Computed values

Compound & System & Functional & Remark & ΔE$_B$(In 1s, initial state) with respect to the pristine-film In average [eV] & Initial-state chemical shift of the In 1s XPS binding energy from the same atom's defect-free value [eV] \\
\hline
amorphous InGaZnO4 (cooled at 270 K/ps) & In atom (bonded to 5 O; 3.40 Å from the defect) at interstitial H (charge -1; as a hydroxyl; nearest metals Zn at 2.6 Å, In at 2.6 Å, In at 2.7 Å, Ga at 3.0 Å and In at 3.4 Å) & r2SCAN & not checked against measurements; a learned potential made the glass; metals trap two of the electrons, and in HSE06 such forms are almost never as stable as charge +1; without the cell's charged background, about 0.2 eV higher per unit of positive charge; with the core hole its sign may differ & -0.30 & 0.16 \\